Calculated properties

Task: estimate the ωB97X-D3(BJ) result for gaseous WCl3 (name: tungsten trichloride).
Answer: W–Cl interatomic distance (central atom to ligand) 2.249 Å and chlorine–tungsten–chlorine angle 120 degrees

Q: What does optB88-vdW//r2SCAN+rVV10 give for the reaction [C4H9S]* + HfCl4 → Cl* + [C4H9S]HfCl3 at a full inhibitor layer of butanethiol (bound by BuSH → C4H9S* + H*; 0.7 per nm²) on SiO2 (amorphous, dried, strained exposed Si, 1.4 free OH/nm²) (cell footprint 1.45 nm²) (remark: not checked against measurements; one patch of a glass that a learned potential made; the slab has a lower form)?
A: The ΔE‡ relative to the separated reactants is 0.49 eV, the activation energy from the adsorbed state is 1.54 eV, the ΔE, separated reactants → adsorbed products is -0.11 eV and the overall reaction energy, separated reactants to separated products is 0.83 eV.